First-principles data

Compound, Symmetry, Case, Theory, Remark, net magnetic moment μ [Bohr magnetons per atom]
Co3Zn, P4/mmm, "(110) surface, 5.3 Å film", HSE06, "doubtful: the cells may be in different spin or electronic states, so their differences needn't come from the stated change", 1.33